First-principles data

* O atom adsorbed on Mo(110) at an O precoverage of 6.8 nm⁻², A = 1.75 nm²: rev-vdW-DF2 (remark: this method missed its lab check on clean surfaces) E_form using H₂O gas and H₂ gas as references -1.44 eV